DFT results

| formula | system | method | remark | result |
|---|---|---|---|---|
| initially clean AlN(101̄0) with 4.3 adsorbed HCl molecules per nm² | periodic surface cell, 0.93 nm² in area | r2SCAN+rVV10 | - | pre-modification mean Bader charge of surface Al that becomes bonded to 1 added Cl 2.43 e; mean net atomic charge (Bader) after modification, surface Al with 1 added Cl neighbours 2.50 e; ⟨d(Al–N)⟩ of the intact back bonds before modification for surface Al bonded to 1 of the added Cl atoms 1.810 Å; mean Al–N back-bond length after modification, intact back bonds of surface Al bonded to 1 added Cl 1.884 Å |
| α-cristobalite SiO₂(101) with 4.9 × 10^14 cm⁻² single silanols, after adsorbing 2.5 × 10^14 cm⁻² HCl | periodic surface cell, 1.63 nm² in area | r2SCAN+rVV10 | - | pre-modification mean Bader charge of surface Si that becomes bonded to 1 added Cl 3.35 e; mean net atomic charge (Bader) after modification, surface Si with 1 added Cl neighbours 3.30 e; ⟨d(Si–O)⟩ of the intact back bonds before modification for surface Si bonded to 1 of the added Cl atoms 1.617 Å; mean Si–O back-bond length after modification, intact back bonds of surface Si bonded to 1 added Cl 1.609 Å |
| rearranged, initially bare monoclinic HfO₂(001) surface in which 0.9 O atoms per nm² have each been replaced by 2 Cl | periodic surface cell, 1.05 nm² in area | r2SCAN+rVV10 | - | pre-modification mean Bader charge of surface Hf that becomes bonded to 1 added Cl 2.66 e; mean net atomic charge (Bader) after modification, surface Hf with 1 added Cl neighbours 2.64 e; ⟨d(Hf–O)⟩ of the intact back bonds before modification for surface Hf bonded to 1 of the added Cl atoms 2.088 Å; mean Hf–O back-bond length after modification, intact back bonds of surface Hf bonded to 1 added Cl 2.074 Å |
| clean Ru(0001) surface after uptake of 7.9 F atoms/nm² | periodic surface cell, 0.76 nm² in area | r2SCAN+rVV10 | - | pre-modification mean Bader charge of surface Ru that becomes bonded to 1 added F -0.06 e; mean net atomic charge (Bader) after modification, surface Ru with 1 added F neighbours 0.26 e; initial mean bond distance to back-bonded Ru neighbors, intact bonds, for surface Ru that takes up 1 added F 2.656 Å; mean bond distance from surface Ru carrying 1 added F to its back-bonded Ru neighbours, intact bonds, after modification 2.651 Å |
| initially bare Pt(111), after adsorbing 30.0 O per nm² | 0.80 nm² cell | r2SCAN+rVV10 | a rebuilt layer, which a real surface needn't reach; r2SCAN+rVV10's magnetism here may be an artefact | average Bader charge before modification on lifted surface Pt bonded to 6 added O -0.05 e; Bader charge after modification (mean), lifted surface Pt bonded to 6 added O 1.56 e; bond length d_avg before modification (unbroken backbonds to Pt neighbors, lifted surface Pt coordinated to 6 added O) 2.776 Å; average length of the intact Pt–Pt back bonds after surface modification, for a lifted surface Pt bonded to 6 added O 3.212 Å |
| (101̄0)-oriented β-Si₃N₄ with HF adsorbed on its bare surface to an areal density of 0.8 nm⁻² | periodic surface cell, 1.32 nm² in area | r2SCAN+rVV10 | a rebuilt layer, which a real surface needn't reach | pre-modification mean Bader charge of surface Si that becomes bonded to 1 added F 3.12 e; mean net atomic charge (Bader) after modification, surface Si with 1 added F neighbours 3.27 e; ⟨d(Si–N)⟩ of the intact back bonds before modification for surface Si bonded to 1 of the added F atoms 1.644 Å; mean Si–N back-bond length after modification, intact back bonds of surface Si bonded to 1 added F 1.716 Å |
| rearranged, fluorinated (101̄0) surface of wurtzite ZnO with fluorine on it, after adsorbing 6.0 molecules of HF per square nanometer | periodic surface cell, 1.34 nm² in area | r2SCAN+rVV10 | a rebuilt layer, which a real surface needn't reach | pre-modification mean Bader charge of surface O that becomes bonded to 1 added H -1.27 e; mean net atomic charge (Bader) after modification, surface O with 1 added H neighbours -1.25 e; ⟨d(O–Zn)⟩ of the intact back bonds before modification for surface O bonded to 1 of the added H atoms 1.968 Å; mean O–Zn back-bond length after modification, intact back bonds of surface O bonded to 1 added H 1.985 Å |
| clean Al(111) surface after uptake of 3.6 S atoms/nm² | periodic surface cell, 0.83 nm² in area | r2SCAN+rVV10 | - | pre-modification mean Bader charge of surface Al that becomes bonded to 1 added S 0.01 e; mean net atomic charge (Bader) after modification, surface Al with 1 added S neighbours 0.64 e; initial mean bond distance to back-bonded Al neighbors, intact bonds, for surface Al that takes up 1 added S 2.833 Å; mean bond distance from surface Al carrying 1 added S to its back-bonded Al neighbours, intact bonds, after modification 2.842 Å |
| surface of amorphous InGaZnO₄, initially clean, on which O atoms at an areal density of 3.4 nm⁻² have each been replaced with 2 Br | periodic surface cell, 1.16 nm² in area | r2SCAN+rVV10 | a rebuilt layer, which a real surface needn't reach; one patch of a glass that a learned potential made | pre-modification mean Bader charge of surface Ga that becomes bonded to 1 added Br 1.93 e; mean net atomic charge (Bader) after modification, surface Ga with 1 added Br neighbours 1.84 e; ⟨d(Ga–O)⟩ of the intact back bonds before modification for surface Ga bonded to 1 of the added Br atoms 1.866 Å; mean Ga–O back-bond length after modification, intact back bonds of surface Ga bonded to 1 added Br 1.881 Å |
| initially unpassivated TiN(100) with fluorine adsorbed to an areal density of 8.4 atoms/nm² | periodic surface cell, 0.71 nm² in area | r2SCAN+rVV10 | - | pre-modification mean Bader charge of surface Ti that becomes bonded to 1 added F 1.84 e; mean net atomic charge (Bader) after modification, surface Ti with 1 added F neighbours 2.10 e; ⟨d(Ti–N)⟩ of the intact back bonds before modification for surface Ti bonded to 1 of the added F atoms 2.092 Å; mean Ti–N back-bond length after modification, intact back bonds of surface Ti bonded to 1 added F 2.167 Å |
| initially unpassivated GaAs(110) with chlorine adsorbed to an areal density of 11.8 atoms/nm² | periodic surface cell, 1.35 nm² in area | r2SCAN+rVV10 | a rebuilt layer, which a real surface needn't reach | average Bader charge before modification on lifted surface As bonded to 1 added Cl -0.63 e; Bader charge after modification (mean), lifted surface As bonded to 1 added Cl 0.38 e; mean d(As–Ga) of intact back bonds before modification (lifted surface As bearing 1 added Cl) 2.417 Å; mean interatomic distance r(As–Ga) in the modified structure for intact back bonds of outward-displaced surface As coordinated by 1 added Cl 2.448 Å |
| initially bare anatase TiO2(101), after replacing 0.9 O per nm² by 2 Cl each | 1.16 nm² cell | r2SCAN+rVV10 | - | pre-modification mean Bader charge of surface Ti that becomes bonded to 1 added Cl 2.31 e; mean net atomic charge (Bader) after modification, surface Ti with 1 added Cl neighbours 2.30 e; ⟨d(Ti–O)⟩ of the intact back bonds before modification for surface Ti bonded to 1 of the added Cl atoms 1.950 Å; mean Ti–O back-bond length after modification, intact back bonds of surface Ti bonded to 1 added Cl 1.945 Å |
| bare buckled-dimer Si(100), p(2×2) cell, following HBr adsorption to 3.4 × 10¹⁴ molecules cm⁻² | periodic surface cell, 1.18 nm² in area | r2SCAN+rVV10 | - | pre-modification mean Bader charge of surface Si that becomes bonded to 1 added Br -0.35 e; mean net atomic charge (Bader) after modification, surface Si with 1 added Br neighbours 0.54 e; initial mean bond distance to back-bonded Si neighbors, intact bonds, for surface Si that takes up 1 added Br 2.334 Å; mean bond distance from surface Si carrying 1 added Br to its back-bonded Si neighbours, intact bonds, after modification 2.373 Å |
| ML-MoS₂ with a substitutional O density of 2.9 nm⁻² on S sites | periodic surface cell, 1.40 nm² in area | r2SCAN+rVV10 | - | pre-modification mean Bader charge of surface Mo that becomes bonded to 1 added O 1.33 e; mean net atomic charge (Bader) after modification, surface Mo with 1 added O neighbours 1.45 e; ⟨d(Mo–S)⟩ of the intact back bonds before modification for surface Mo bonded to 1 of the added O atoms 2.403 Å; mean Mo–S back-bond length after modification, intact back bonds of surface Mo bonded to 1 added O 2.412 Å |
| initially unpassivated InP(110) with fluorine adsorbed to an areal density of 20.4 atoms/nm² | periodic surface cell, 1.47 nm² in area | r2SCAN+rVV10 | a rebuilt layer, which a real surface needn't reach | pre-modification mean Bader charge of surface P that becomes bonded to 4 added F -0.82 e; mean net atomic charge (Bader) after modification, surface P with 4 added F neighbours 2.62 e; ⟨d(P–In)⟩ of the intact back bonds before modification for surface P bonded to 4 of the added F atoms 2.509 Å; mean P–In back-bond length after modification, intact back bonds of surface P bonded to 4 added F 2.648 Å |
| α-MoO₃(010) (initially bare) after replacement of 1.5 O/nm² with 2 F per O | periodic surface cell, 1.29 nm² in area | r2SCAN+rVV10 | the slab may be too thin | pre-modification mean Bader charge of surface Mo that becomes bonded to 1 added F 2.80 e; mean net atomic charge (Bader) after modification, surface Mo with 1 added F neighbours 2.84 e; ⟨d(Mo–O)⟩ of the intact back bonds before modification for surface Mo bonded to 1 of the added F atoms 1.930 Å; mean Mo–O back-bond length after modification, intact back bonds of surface Mo bonded to 1 added F 1.934 Å |
| fluorinated α-Al₂O₃ (0001) slab, 15.3 bridging F per nm², 2.2 O per nm² replaced by 2 F each | periodic surface cell, 1.37 nm² in area | r2SCAN+rVV10 | a rebuilt layer, which a real surface needn't reach | pre-modification mean Bader charge of surface Al that becomes bonded to 1 added F 2.60 e; mean net atomic charge (Bader) after modification, surface Al with 1 added F neighbours 2.61 e; average intact back-bond distance to F and O prior to modification, for surface Al subsequently coordinated by 1 added F 1.895 Å; average intact back-bond distance to F and O on the modified surface, for surface Al coordinated by 1 added F 1.879 Å |
| bare buckled-dimer Ge(100), p(2×2) cell, following fluorine adsorption to 9.4 × 10¹⁴ cm⁻² | periodic surface cell, 1.28 nm² in area | r2SCAN+rVV10 | a rebuilt layer, which a real surface needn't reach | pre-modification mean Bader charge of surface Ge that becomes bonded to 1 added F 0.07 e; mean net atomic charge (Bader) after modification, surface Ge with 1 added F neighbours 0.74 e; initial mean bond distance to back-bonded Ge neighbors, intact bonds, for surface Ge that takes up 1 added F 2.499 Å; mean bond distance from surface Ge carrying 1 added F to its back-bonded Ge neighbours, intact bonds, after modification 2.464 Å |
| clean Cu(110) surface after uptake of 11.2 I atoms/nm² | periodic surface cell, 0.72 nm² in area | r2SCAN+rVV10 | a rebuilt layer, which a real surface needn't reach | pre-modification mean Bader charge of surface Cu that becomes bonded to 1 added I -0.01 e; mean net atomic charge (Bader) after modification, surface Cu with 1 added I neighbours 0.08 e; initial mean bond distance to back-bonded Cu neighbors, intact bonds, for surface Cu that takes up 1 added I 2.512 Å; mean bond distance from surface Cu carrying 1 added I to its back-bonded Cu neighbours, intact bonds, after modification 2.512 Å |
| hydroxylated cubic bixbyite In₂O₃(111) (initial bridging OH density 3.4 nm⁻²) at an adsorbed HF coverage of 0.6 nm⁻² | periodic surface cell, 1.78 nm² in area | r2SCAN+rVV10 | - | pre-modification mean Bader charge of surface O that becomes bonded to 1 added H -1.24 e; mean net atomic charge (Bader) after modification, surface O with 1 added H neighbours -1.26 e; ⟨d(O–In)⟩ of the intact back bonds before modification for surface O bonded to 1 of the added H atoms 2.126 Å; mean O–In back-bond length after modification, intact back bonds of surface O bonded to 1 added H 2.263 Å |
| reconstructed, initially clean β-Ga₂O₃(010) surface with 7.3 adsorbed H atoms per nm² | periodic surface cell, 1.37 nm² in area | r2SCAN+rVV10 | a rebuilt layer, which a real surface needn't reach | pre-modification mean Bader charge of surface O that becomes bonded to 1 added H -1.23 e; mean net atomic charge (Bader) after modification, surface O with 1 added H neighbours -1.27 e; ⟨d(O–Ga)⟩ of the intact back bonds before modification for surface O bonded to 1 of the added H atoms 1.863 Å; mean O–Ga back-bond length after modification, intact back bonds of surface O bonded to 1 added H 1.933 Å |
| Si0.5Ge0.5(100)-(2×1), with one H on each dimer atom, after replacing 4.9 H per nm² by F | 1.23 nm² cell | r2SCAN+rVV10 | a rebuilt layer, which a real surface needn't reach; one random arrangement of the alloy | pre-modification mean Bader charge of surface Si that becomes bonded to 1 added F 0.86 e; mean net atomic charge (Bader) after modification, surface Si with 1 added F neighbours 1.04 e; mean interatomic distance prior to modification along the retained back-bonds to Ge and Si neighbours, for surface Si later bound to 1 newly introduced F 2.394 Å; bond distance averaged over the intact back bonds from surface Si carrying 1 added F to its Ge and Si neighbors, after modification 2.465 Å |
| initially bare W(110), after adsorbing 3.5 Cl per nm² | 0.85 nm² cell | r2SCAN+rVV10 | - | pre-modification mean Bader charge of surface W that becomes bonded to 1 added Cl -0.07 e; mean net atomic charge (Bader) after modification, surface W with 1 added Cl neighbours 0.13 e; initial mean bond distance to back-bonded W neighbors, intact bonds, for surface W that takes up 1 added Cl 2.717 Å; mean bond distance from surface W carrying 1 added Cl to its back-bonded W neighbours, intact bonds, after modification 2.729 Å |
| hydroxylated rutile SnO2(110), with 4.7 terminal OH and 4.7 bridging OH per nm², after replacing 7.0 OH per nm² by F | periodic surface cell, 1.29 nm² in area | r2SCAN+rVV10 | sensitive to the slab's thickness | pre-modification mean Bader charge of surface Sn that becomes bonded to 1 added F 2.61 e; mean net atomic charge (Bader) after modification, surface Sn with 1 added F neighbours 2.65 e; ⟨d(Sn–O)⟩ of the intact back bonds before modification for surface Sn bonded to 1 of the added F atoms 2.069 Å; mean Sn–O back-bond length after modification, intact back bonds of surface Sn bonded to 1 added F 2.065 Å |
| initially clean GaN(101̄0) with 9.1 adsorbed HCl molecules per nm² | periodic surface cell, 0.99 nm² in area | r2SCAN+rVV10 | a rebuilt layer, which a real surface needn't reach | pre-modification mean Bader charge of surface N that becomes bonded to 1 added H -1.60 e; mean net atomic charge (Bader) after modification, surface N with 1 added H neighbours -1.53 e; ⟨d(N–Ga)⟩ of the intact back bonds before modification for surface N bonded to 1 of the added H atoms 1.885 Å; mean N–Ga back-bond length after modification, intact back bonds of surface N bonded to 1 added H 1.929 Å |